| compound | symmetry | functional | theoretical energy band gap [eV] |
|---|---|---|---|
| tin selenide (Sn5Se4) | P2_1/c | HSE06 | 0.35 |
| LiNO3 | R-3c | HSE06 | 5.20 |